HSE06 predicts that the Ga-Cr pair (Ga_Si–Crᵢ) in diamond cubic silicon (charge 0, spin 5/2, about C3v symmetry, nucleus: Si with 4 Si at 2.36 Å, 4.53 Å from the atom with the most spin, mean of 3 alike) has a net unpaired spin inside the atomic Voronoi polyhedron of 0.008 electrons, a spin-up minus spin-down s occupation in the atom's PAW sphere of 0.001 electrons and a d-projected spin magnetization within the atom's PAW sphere of 0.001 electrons. ωB97M-V/SMD//B3LYP-D4 gives the solution-phase reaction HF + Hf(OH)₃(NH₂) → NH₃ + HfF(OH)₃ (solvent: water) (solutes in molecular (undissociated) form, 1 M in pure water, implicit solvation only) (remark: checked against only a few measurements; the continuum hydrates HF too weakly) a ΔG at 25 °C of -125.4 kJ/mol and an electronic energy of reaction of -128.9 kJ/mol. LDA predicts that wurtzite-structure BeO with 41.7% of its cation sites occupied by Zn (zero stress, single Be₂₈Zn₂₀O₄₈ SQS, homogeneous polarization switching via the nonpolar h-BN-like phase) (remark: not checked against measurements) has a polarisation switching barrier of 269.4 meV per formula unit and an energy of the polarization-reversed state with respect to the starting state, for a fixed dopant arrangement of 0.1 meV per formula unit. r2SCAN+rVV10 gives the reaction O-H* + O-Zr(NEtMe)3* → (O)2Zr(NEtMe)2* + HNEtMe (later ligand exchange; following O-H* + Zr(NEtMe)4 → O-Zr(NEtMe)3* + HNEtMe; the grafted Zr is bonded to one O and two OH of the surface) on hydroxylated α-Al2O3(0001), with 15.3 bridging OH per nm² (1.37 nm² cell) (remark: this method missed its lab check on barriers; the path ends above the lowest product, and the step's own rise may be far lower) an overall barrier E_b (biggest climb from any state to a downstream state, up to and including desorption) of 0.99 eV.